Computed values

Crystal & Space group & System & Functional & Remark & (112̄0) out-of-plane strain [%] \\
\hline
Ti6ZnSn & P-6m2 & +1% biaxial strain in the (11-20) plane & PBEsol & - & -0.842 \\
ZrN & P6₃/mmc & -0.5% biaxial strain in the (11-20) plane & r2SCAN & - & 0.274 \\
4H-SiC & - & +1% biaxial strain in the (11-20) plane & PBEsol & - & -0.319 \\
TiMoRu6 & P-6m2 & -0.8% biaxial strain in the (11-20) plane & PBEsol & - & 0.821 \\
ordered TiSi₀.₅Ge₀.₅ & P6̄m2 & -1% biaxial strain in the (11-20) plane & PBEsol & - & 1.595 \\
MoHfN₂ & P6̄m2 & -1.2% biaxial strain in the (11-20) plane & PBE & - & 0.898 \\
Hf₂Si₃C₅ & P3m1 & +2% biaxial strain in the (11-20) plane & PBEsol & - & -1.098 \\
corundum-type Mg4Ta2O9 & P-3c1 & +1.5% biaxial strain in the (11-20) plane & r2SCAN & - & -1.045 \\
SnSi₂Ge₃ & P3m1 & -0.8% biaxial strain in the (11-20) plane & PBE & - & 0.389 \\
Y2MnCoO6 & P-6m2 & +2% biaxial strain in the (11-20) plane & PBEsol & not the ground state & -2.066 \\
Cr₃WN₄ & P6̄m2 & -0.8% biaxial strain in the (11-20) plane & PBE & doubtful & 0.485 \\
Al2PSb & R3m & -0.8% biaxial strain in the (11-20) plane & PBEsol & - & 0.540 \\